Calculated properties

| Compound | Space group | Functional | Result |
|---|---|---|---|
| Sr₂Ir₂Al | C2/c | r2SCAN meta-GGA | nearest-neighbour bond length d(Ir–Al) 2.54 Å; nearest-neighbour bond length d(Sr–Ir) 3.11 Å |
| C₅H₅Ag₂Cl₂NS | P2₁/c | r2SCAN+rVV10 | nearest-neighbour bond length d(N–H) 1.03 Å; nearest-neighbour bond length d(C–H) 1.08 Å; minimum C–C interatomic distance 1.37 Å; nearest-neighbour bond length d(C–S) 1.73 Å; nearest-neighbour bond length d(H–Cl) 2.22 Å; nearest-neighbour bond length d(Ag–S) 2.46 Å |
| W2Ru3Ir3 | Pm | r2SCAN meta-GGA | nearest-neighbour bond length d(Ru–Ir) 2.68 Å; minimum Ru–Ru interatomic distance 2.68 Å; nearest-neighbour bond length d(W–Ru) 2.69 Å |
| C₉H₁₄ClNO₄ | P1̄ | r2SCAN+rVV10 | nearest-neighbour bond length d(H–N) 1.03 Å; nearest-neighbour bond length d(C–H) 1.08 Å; minimum C–C interatomic distance 1.39 Å; nearest-neighbour bond length d(O–Cl) 1.44 Å |
| Ti6CoSn2 | P-62m | r2SCAN meta-GGA | nearest-neighbour bond length d(Ti–Co) 2.41 Å; nearest-neighbour bond length d(Ti–Sn) 2.85 Å |
| C18H14N4S3 | C2/c | r2SCAN+rVV10 | nearest-neighbour bond length d(C–H) 1.08 Å; nearest-neighbour bond length d(C–N) 1.33 Å; minimum C–C interatomic distance 1.37 Å; nearest-neighbour bond length d(N–S) 1.63 Å; nearest-neighbour bond length d(C–S) 1.71 Å |
| K₄Nb₂S₁₁ | Pca2₁ | r2SCAN+rVV10 | minimum S–S interatomic distance 2.07 Å; nearest-neighbour bond length d(Nb–S) 2.23 Å; nearest-neighbour bond length d(K–S) 3.05 Å |
| YPt₂Ga₂ | P4/nmm | r2SCAN meta-GGA | nearest-neighbour bond length d(Pt–Ga) 2.44 Å; nearest-neighbour bond length d(Y–Pt) 3.13 Å |
| U₃O₆S₂ | Amm2 | r2SCAN+U | nearest-neighbour bond length d(U–O) 2.06 Å; nearest-neighbour bond length d(U–S) 2.68 Å |
| ScZrIn₂ | Pmmm | r2SCAN meta-GGA | nearest-neighbour bond length d(Sc–In) 3.14 Å; nearest-neighbour bond length d(Zr–In) 3.14 Å |
| Rb₄Pd₃Br₁₀ | I4/mmm | r2SCAN+rVV10 | nearest-neighbour bond length d(Pd–Br) 2.57 Å; nearest-neighbour bond length d(Rb–Br) 3.40 Å |
| RbCeHg₂I₈ | P1̄ | r2SCAN+U | nearest-neighbour bond length d(Hg–I) 2.72 Å; nearest-neighbour bond length d(Ce–I) 3.06 Å; nearest-neighbour bond length d(Rb–I) 3.61 Å |
| Am₂CrGa₆ | Fm3̄m | r2SCAN meta-GGA | nearest-neighbour bond length d(Cr–Ga) 2.57 Å; nearest-neighbour bond length d(Am–Ga) 3.17 Å |
| AlB2-type LuB2 | P6/mmm | r2SCAN meta-GGA | minimum B–B interatomic distance 1.86 Å; nearest-neighbour bond length d(Lu–B) 2.62 Å |
| NbRhPd₂ | P4/mmm | r2SCAN meta-GGA | nearest-neighbour bond length d(Nb–Rh) 2.72 Å; minimum Pd–Pd interatomic distance 2.72 Å |
| LaPTe | Pnma | r2SCAN+rVV10 | minimum P–P interatomic distance 2.47 Å; nearest-neighbour bond length d(La–P) 3.01 Å; nearest-neighbour bond length d(La–Te) 3.19 Å |
| ScAu₇Zn₅ | Imm2 | r2SCAN meta-GGA | minimum Zn–Zn interatomic distance 2.62 Å; nearest-neighbour bond length d(Au–Zn) 2.64 Å; nearest-neighbour bond length d(Sc–Au) 2.93 Å |
| Hf₄ZrN₄ | I4/m | r2SCAN meta-GGA | nearest-neighbour bond length d(Hf–N) 2.20 Å; nearest-neighbour bond length d(Zr–N) 2.33 Å |
| WMo3Se4S4 | P3m1 | r2SCAN+rVV10 | nearest-neighbour bond length d(Mo–S) 2.42 Å; nearest-neighbour bond length d(Mo–Se) 2.51 Å; nearest-neighbour bond length d(W–Se) 2.52 Å |
| Cu2MnCr3S8 | Pmna | r2SCAN meta-GGA | nearest-neighbour bond length d(Cu–S) 2.25 Å; nearest-neighbour bond length d(Mn–S) 2.36 Å; nearest-neighbour bond length d(Cr–S) 2.39 Å |
| Sc₂Pt₄InGe | Amm2 | r2SCAN meta-GGA | nearest-neighbour bond length d(Pt–Ge) 2.58 Å; nearest-neighbour bond length d(Pt–In) 2.67 Å; nearest-neighbour bond length d(Sc–Pt) 2.80 Å |
| Rb₂NaTiCl₆ | C2/m | r2SCAN+U+rVV10 | nearest-neighbour bond length d(Ti–Cl) 2.43 Å; nearest-neighbour bond length d(Na–Cl) 2.68 Å; nearest-neighbour bond length d(Rb–Cl) 3.43 Å |
| La2Au6Zn | P-3m1 | r2SCAN meta-GGA | nearest-neighbour bond length d(Au–Zn) 2.62 Å; nearest-neighbour bond length d(La–Au) 3.19 Å |
| NpBrCl₂ | Cc | r2SCAN+U | nearest-neighbour bond length d(Np–Cl) 2.75 Å; nearest-neighbour bond length d(Np–Br) 2.91 Å |